DFT results

Task: estimate the RPBE on r2SCAN geometries result for a substitutional Hf impurity at the Al site in AlTi2N in P63/mmc (remark: not checked against measurements).
Answer: Hf impurity formation energy, referenced to bulk Hf and bulk Al 1.20 eV

Q: What does r²SCAN give for an O atom (bonded to 1 In, 1 Ga and 1 Zn; 2.84 Å from the defect) at an O vacancy holding two H (charge +2; as one H on metal and a hydroxyl; the missing O was bonded to 4 In; nearest metals In at 2.1 Å, In at 2.3 Å, In at 2.3 Å, In at 2.6 Å and Ga at 3.5 Å) in amorphous indium gallium zinc oxide with an atomic ratio of In:Ga:Zn = 3:1:2 (remark: such values missed their lab check; a learned potential made the glass)?
A: The ¹⁷O quadrupolar coupling constant C_Q is 4.47 MHz and the quadrupolar asymmetry parameter η_Q is 0.48.

Task: estimate the r2SCAN+rVV10 result for a shorted capacitor of polar (Pca21) Hf0.5Zr0.5O2 (001) between Si-ended CoSi2(001) electrodes (8 cation planes thick, ordered alloy, fluorite-type CoSi2 strained to fit the film, abrupt single-domain model, polarization counted from cubic fluorite, with 1/2 O removed for each outermost cation at its top interface, polarized toward the top interface, at the interface that the polarization points toward) (remark: not checked against measurements; the electrode is strained by up to 5.1%).
Answer: d(outermost film cations–first electrode plane) 2.22 Å, buckling of the interfacial electrode plane 0.13 Å, areal charge density σ of the nearer electrode half from Bader analysis -2.62 e/nm², average Bader charge of the film's outermost O atoms -1.49 e and maximum protrusion of film oxygen beyond the film's outermost cations 0.54 Å

Task: estimate the harmonic transition-state theory on RPBE//rev-vdW-DF2 result for the reaction HfCp(NH)Cl3* → Hf(HCl)CpNCl2* on Hf/N-terminated HfN(100) (remark: an adsorbate's ring lies on the surface, and has nearly left its metal; probably too high; no saddle, and the path may rise further).
Answer: log10(k_rev/s⁻¹) at 300 °C 13.1

Task: estimate the r2SCAN+rVV10 on rev-vdW-DF2 geometries result for an ordered monolayer of the phosphonic acid C6H6F9O3P (R-PO(OH)2 → RPO3H* + ½ H2, R = 1H,1H,2H,2H-perfluorohexyl) on unmodified gold (111) (surface density 2.75 molecules per nm², 1 in each cell) (remark: not checked against measurements; without the herringbone reconstruction).
Answer: grafting energy per molecule from the vapour onto the ungrafted surface (favourable when negative) -1.02 eV and work function of the unfunctionalized surface 5.28 eV

Task: estimate the r²SCAN result for the V_O + 2H defect close to the HfO2/Si(001) interface (6.5 Å deep in a-HfO2 from interface 1 (top (001) surface of Si)) (remark: one site in one model; a lower structure may be missing; not checked against measurements).
Answer: reaction energy ΔE for passivation with a reservoir of H2 molecules (Fermi level in the middle of the silicon band gap, negative when exothermic) -0.89 eV

Task: estimate the optB88-vdW//rev-vdW-DF2 result for the dissociation of Mo(N(CH3)2)4* into Mo(CH3NCH2)(N(CH3)2)3* and H* on Mo(321) with 5.4 preadsorbed Si atoms per nm² (simulation cell of 1.67 nm² in the surface plane) (remark: the same calculation in rev-vdW-DF2 missed its lab check on clean surfaces' barriers; the clean surface was searched harder than the layer; it binds differently on the clean surface).
Answer: ΔE_a,app (covered − clean), with gas-phase reference states 2.97 eV

Q: What does r2SCAN on r2SCAN+rVV10 geometries give for a surface Ti atom (bonded to 5 N, and to C of the adsorbate; 0.1 Å above the adsorbate-free surface's top heavy atom) beside the adsorbed product of the step GaMe3 → GaMe2* + Me* on clean TiN(100) (adsorption density 0.86 nm⁻²) (remark: the program warned about the relaxation's electronic state; the product may have lower forms)?
A: The Ti Bader charge (ground state) is 1.93 e and the Bader charge of Ti with the core hole (hole charge included) is 1.55 e.

Q: What does RPBE ΔSCF on r2SCAN+rVV10 geometries give for a C atom (bonded to F, and to 3 Ru of the surface) of intact adsorbed CF on Ru(0001) surface with a monolayer of hydrogen adsorbed at fcc hollow sites (adsorption density 0.99 nm⁻²) (remark: not checked against measurements; at best metastable, as a reacted form is lower; a bond of the surface opens)?
A: The work-function-corrected C 1s binding energy shift vs. C with 4 bonded H neighbours in CH4 vapour (Φ of the adsorbate-free surface added) is -0.98 eV.

Task: estimate the r²SCAN result for substitutional In on Cu sites at the (112)[1-10] symmetric tilt grain boundary of θ-phase CuAl2 (A = 0.83 nm² per solute) (remark: not checked against measurements).
Answer: minimum segregation energy over all sites, relative to a substitutional site in bulk CuAl2 (negative if bound) -0.57 eV

Q: What does r2SCAN on r2SCAN+rVV10 geometries give for an N atom (bonded to H and 2 C, and to Hf of the surface) of intact adsorbed HNMe2 on hydroxylated monoclinic HfO2 (001) facet with 7.6 μ-OH groups per nm² (adsorption density 0.95 nm⁻²)?
A: The N Bader charge (ground state) is -1.20 e, the Bader charge of N with the core hole (hole charge included) is -1.21 e and the adsorbate's uptake of Bader electrons in response to core ionisation (overstates the charge transfer) is 0.16.

Q: What does r2SCAN+rVV10 give for the reaction P=O + H2 → P(H)-OH of one molecule with one P=O bond in phosphosilicate glass (PSG) with P:Si = 1:8 (Si32P4O74 model) (at one 1.46 Å bond picked for a low transition state, with the attacked P bonded to 4 O, and the double bond's O to 1 P, at the transition state) (remark: the glass is a bond-switching model; other bonds change too; the highest of 2 saddles)?
A: The q_Bader(attacked P) is 3.68 e, the Bader charge on the O atom of the double bond is -1.43 e, the net atomic charge of the molecule's attacking H from Bader analysis is -0.65 e and the atoms-in-molecules (AIM) net charge of the transferred hydrogen is 0.68 e.

Q: What does PBEsol ΔSCF on r2SCAN+rVV10 geometries give for a C atom (in C2H6N; bonded to 3 H and N; one of 2 alike) of the adsorbed product of the step Ta(NMe2)5 → Ta(NMe2)4* + NMe2* on Cu(111) (clean surface) (adsorption density 1.14 nm⁻²) (remark: its lab check passed, but had no case like this; the product may have lower forms; the hole is probably overscreened in this small cell)?
A: The binding energy of the C 1s photoemission line (zero at the Fermi level, calibrated using one measured line) is 285.26 eV.

Q: What does r2SCAN-D4/SMD//B3LYP-D4 give for Si–O bond scission in Si(OSiH3)F2-OSiH3, a molecular model of SiO2, via acidic hydrolysis with H3O⁺ in water (6 additional explicit H₂O, etchant at 1 mol L⁻¹, associative reaction path) (remark: this method missed its lab check; probably too high, as the hydronium must stay beside the bond)?
A: The Gibbs free energy of the reactant complex relative to the separated reactants at 25 °C is 29.6 kJ mol⁻¹, the first transition-state free energy referenced to the reactants at infinite separation (silicon–oxygen bond formation, 25 °C) is 56.1 kJ mol⁻¹, the ΔG(INT1, adduct) at 25 °C relative to separated reactants is 39.0 kJ mol⁻¹, the ΔG of TS2 vs. separated reactants (H transfer, 25 °C) is 37.9 kJ mol⁻¹, the relative free energy at 25 °C of the adduct formed as the second intermediate, with the sum of the isolated reactants set to zero is 37.9 kJ mol⁻¹ and the Gibbs free energy change at 25 °C from the isolated reactants to the third transition state (transfer of hydrogen) is 47.3 kJ mol⁻¹.

Q: What does DD-PBE0 on HSE06 geometries give for C on Si's site next to C on Si's site in 3C-SiC in F-43m (3C polytype, charge +1, spin 1/2, about Cs symmetry, nucleus: C with 1 C at 1.67 Å and 3 Si at 1.92 to 1.93 Å, 2.53 Å from the atom with the most spin)?
A: The A_iso(¹³C) is 44.8 MHz, the ¹³C anisotropic hyperfine parameter b (A∥ = a + 2b) is 5.64 MHz and the spin-up minus spin-down electron count in the atom's Voronoi cell is 0.053 electrons.

Q: What does HSE06-D3(BJ)//r2SCAN+rVV10 give for the etch step (*Ge)3GeBr + H2O(g) → (*Ge)2GeBr(OH) + *GeH (H2O breaking the Ge-Ge back bond) on Ge(111), with one Br on each top Ge atom (1.25 nm² cell) (remark: r2SCAN+rVV10 missed its lab check on barriers)?
A: The E(TS) − E(adsorbed state) is 2.86 eV, the energy of the transition state relative to the isolated reactants is 2.71 eV, the activation energy of the reverse reaction is 1.21 eV and the overall energy barrier (largest energy rise from any state to any later state) is 2.86 eV.

Task: estimate the HSE result for a Li–Li defect pair (Li_Ga–Li_i) in β-Ga2O3 (charge 0, spin 1/2, on the Ga site with 4 O at a mean 1.84 Å, about C1 symmetry, nucleus: O with 3 Ga at 1.85 to 1.99 Å, 2.5 Å from the atom with the most spin) (remark: a lower, rearranged state exists).
Answer: smallest-magnitude principal value of the ¹⁷O hyperfine tensor -9.98 MHz, intermediate-magnitude principal value of the ¹⁷O hyperfine tensor -10.1 MHz, largest-magnitude principal value of the ¹⁷O hyperfine tensor -80.3 MHz and core-polarisation term of the isotropic ¹⁷O HFCC 19.8 MHz

Q: What does r²SCAN give for an O atom (bonded to 1 In and 2 Ga; 3.45 Å from the defect) at an O vacancy (charge +2; the missing O was bonded to 3 In and 1 Ga; nearest metals In at 2.3 Å, In at 2.4 Å, Ga at 2.4 Å, In at 2.5 Å and Ga at 3.7 Å) in amorphous In-Ga-Zn oxide (In:Ga:Zn = 3:2:1) (remark: such values missed their lab check; a learned potential made the glass; the sign means little, as η is near 1)?
A: The ¹⁷O quadrupolar coupling constant C_Q is 3.92 MHz and the quadrupolar asymmetry parameter η_Q is 0.90.

Task: estimate the RPBE result for the Σ9 (221)[1-10] symmetric tilt grain boundary in fcc Al (pulled along its normal at 0 K with the lateral lattice held, 80-site bicrystal 5.6 Å across at its narrowest with boundaries 14 Å apart, 450 eV cutoff, strain counted from the clean bicrystal's length, tension positive) (remark: not fully relaxed).
Answer: normal stress at 21% strain 5.2 GPa

Q: What does r²SCAN give for a Ga atom (bonded to 4 O; 2.57 Å from the defect) at interstitial H (charge +1; as a hydroxyl; nearest metals In at 2.5 Å, Ga at 2.6 Å, In at 2.7 Å, In at 2.7 Å and In at 2.7 Å) in amorphous indium gallium zinc oxide with an atomic ratio of In:Ga:Zn = 3:1:1 (remark: such values missed their lab check; a learned potential made the glass)?
A: The ⁷¹Ga quadrupolar coupling constant C_Q is -10.4 MHz and the quadrupolar asymmetry parameter η_Q is 0.06.

Task: estimate the r²SCAN result for a N–Zn defect pair (N_O–Zn_In) in bixbyite In2O3 (charge +4, C1 symmetry, local vibrational mode: the 3rd highest of 4 found about its light atoms) (remark: its lab check passed, but had no case like this; the defect has a further local mode, which wasn't calculated).
Answer: wave number within the harmonic approximation 803 cm^-1 and harmonic wavenumber after ¹⁴N → ¹⁵N isotopic substitution at the defect N atom 797 cm^-1

Task: estimate the r²SCAN result for a Zn atom (neighbours O at 1.93, 1.99, 2.01 and 2.05 Å; nearest metal In at 3.07 Å) in In-Zn-O in the amorphous phase (In:Zn at. ratio 5:1) (pristine structure from quench run 7) (remark: not checked against measurements; a learned potential made the glass).
Answer: initial-state Zn 1s core-level shift (CLS) from the mean Zn binding energy in the defect-free film 0.19 eV

Task: estimate the r²SCAN result for wz-ZnO with a cation-site Cd concentration of 25% ((0001) thin film, +1% epitaxial strain, one Zn36Cd12O48 SQS supercell, lowest unconstrained path found for ferroelectric switching of 48 f.u.) (remark: not checked against measurements).
Answer: polarization switching barrier 49.1 meV per formula unit

Q: What does HSE give for a substitutional N impurity at the O site in cubic Y2O3 in Ia-3 (total magnetization (μB): 0 for q = +1, 1 for q = 0) (remark: one charge is never the lowest (negative U); the spin is unsure; a lower electronic state was found; the carrier changes its orbital on the way; one vibration describes it poorly; the host also self-traps holes; such barriers missed their lab check, and real ones can be far lower)?
A: The classical barrier for hole capture at charge state 0 (configuration-coordinate diagram) is 0.15 eV.